At the r2SCAN+rVV10 level, BaGdCuSeS2 in Cmcm shows a mean Gd spin magnetic moment including the spin polarization it induces of 7 μB.